Compound & Space group & System & Theory & Remark & Substitutional energy [eV] \\
\hline
D019 WIr3 & P63/mmc & Cu substituting for Ir, 1 in 18 & PET-MAD-S 1.6 (machine-learned potential) & - & 1.03 \\
double perovskite strontium aluminum tantalate & - & Cd-for-Ta substitution (CdTa), 1 in every 4 substituted & GGA-PBEsol & doubtful & 12.65 \\
PdTeI & P42/mmc & Br substituting for Te, 1 in 8 & r²SCAN+SOC & doubtful: it includes the strain energy of another functional's geometry & 0.10 \\
A15 Nb$_3$Te & - & Se-for-Te substitution (SeTe), 1 in every 8 substituted & MACE-MPA-0 (machine-learned potential) & - & 0.45 \\
HfNb$_2$CN$_2$ & I4mm & P-for-C substitution (PC), 1 in every 5 substituted & HSE & - & 1.58 \\
HfTa$_3$C$_4$ & I4/mmm & Nb-for-Ta substitution (NbTa) (site 1 of 2), 1 in every 12 substituted & PET-OMat-S (machine-learned potential) & - & 0.23 \\
W3MoS6Se2 & Imm2 & Te substituting for Se, 1 in 4 & vdW-DF-cx & doubtful: it includes the strain energy of another functional's geometry & 0.92 \\
In$_2$CuAu$_3$Sn$_3$ & P3m1 & Zn-for-In substitution (ZnIn) (4-fold site), 1 in every 8 substituted & vdW-DF-C09 & doubtful: it includes the strain energy of another functional's geometry & 0.20 \\
Ti$_3$Ni$_4$ & R$\bar{3}$ & Rh-for-Ti substitution (RhTi), 1 in every 12 substituted & r²SCAN & - & 0.41 \\
Sr$_4$IrO$_6$ & R$\bar{3}$c & Te-for-Ir substitution (TeIr), 1 in every 4 substituted & HSE & doubtful: it includes the strain energy of another functional's geometry & -1.44 \\
TaMoSSe$_3$ & P3m1 & Sb-for-S substitution (SbS) (next to 3 Mo), 1 in every 6 substituted & r²SCAN & doubtful: it includes the strain energy of another functional's geometry & 2.19 \\
AuCoS2 & P2/c & Pb substituting for Au, 1 in 8 & PET-MAD-S 1.6+D3(BJ) (machine-learned potential) & - & -0.20 \\
CdHg$_3$ZnSe$_5$ & Imm2 & Bi-for-Se substitution (BiSe) (site 4 of 5), 1 in every 15 substituted & HSE & doubtful: it includes the strain energy of another functional's geometry & 2.45 \\
Ta$_2$NiAl$_3$ & R$\bar{3}$m & In-for-Al substitution (InAl), 1 in every 12 substituted & r²SCAN+SOC & - & 1.63 \\
Ta$_5$CN$_4$ & P$\bar{6}$m2 & B-for-N substitution (BN) (site 2 of 2), 1 in every 16 substituted & HSE & - & 3.55 \\
Bi2SSeI2 & - & Br substituting for I (site 2 of 2) in a sheet, 1 in 12 & BLYP & doubtful: it includes the strain energy of another functional's geometry & -0.36 \\
InSiTe$_3$ & P$\bar{3}$1m & Mg-for-In substitution (MgIn), 1 in every 6 substituted & PET-OMAD-S+D3(BJ) (machine-learned potential) & - & -0.87 \\
Co$_2$AlSi$_2$ & P$\bar{3}$m1 & Ge-for-Al substitution (GeAl), 1 in every 9 substituted & MS-B86bl & doubtful: it includes the strain energy of another functional's geometry & 0.67 \\
Nb$_2$MoSe$_2$Te$_4$ & P3m1 & S-for-Te substitution (STe) (site 3 of 4), 1 in every 16 substituted & HSE & doubtful: it includes the strain energy of another functional's geometry & -1.23 \\
Sc2AsTe & R-3m & Se substituting for Te, 1 in 7 & r²SCAN & - & -0.83 \\
In$_4$Al$_3$P$_2$As$_5$ & Cm & Si-for-As substitution (SiAs) (site 1 of 5), 1 in every 15 substituted & MACE-MPA-0 (machine-learned potential) & - & 1.38 \\
Sn$_2$Mo$_2$S$_7$Te & Cm & Nb-for-Mo substitution (NbMo), 1 in every 6 substituted & GGA-PBEsol & doubtful: the cell isn't fully relaxed & -0.97 \\
Ti5Sn3 & P63/mcm & La substituting for Ti (15-fold site), 1 in 20 & r²SCAN & - & 0.48 \\
K$_2$HgGeSe$_4$ & I$\bar{4}$2m & S-for-Se substitution (SSe), 1 in every 16 substituted & GGA-PBEsol & - & -0.12 \\
NiRh$_2$S$_4$ & I4$_1$/amd & Co-for-Ni substitution (CoNi), 1 in every 4 substituted & MACE-MPA-0 (machine-learned potential) & - & 0.16 \\
potassium sulfhydrate & Pmc2$_1$ & P-for-S substitution (PS) (site 2 of 2), 1 in every 8 substituted & LDA & doubtful: it includes the strain energy of another functional's geometry & 3.09 \\
CuBiHfS4 & Imma & Ta substituting for Hf, 1 in 4 & HSE & - & 2.48 \\
M-yttrium orthoniobate & - & Mn-for-Nb substitution (MnNb), 1 in every 4 substituted & HSE & - & 6.53 \\
chalcopyrite CuBSe2 & I-42d & Zr substituting for Cu, 1 in 8 & r²SCAN & - & 2.15 \\
Hf2Pd9Sn & P4/mmm & Au substituting for Pd (site 1 of 4), 1 in 18 & HSE & doubtful: it includes the strain energy of another functional's geometry & 1.01 \\
BaAu$_3$Ge & C2/m & Sb-for-Ge substitution (SbGe), 1 in every 6 substituted & GGA-PBEsol & - & 0.22 \\
Pd12In3Sn & P4/mmm & Pb substituting for In (site 1 of 2), 1 in 6 & GGA-PBEsol & - & 0.60 \\